Simulation summary

Crystal	Symmetry	System	Method	Result
Ti4NbNi3Ge4	Pm	neutral Ni-on-Ti antisite (next to 5 Ge), 24-atom cell	HSE	density of electronic states g(E) within roughly 0.4 eV on either side of the Fermi level 0.492 states/eV per atom
Mg4ZnGa	P4/mmm	(110) surface, 4.6 Å film	r2SCAN+rVV10	density of electronic states g(E) within roughly 0.2 eV on either side of the Fermi level 0.453 states/eV per atom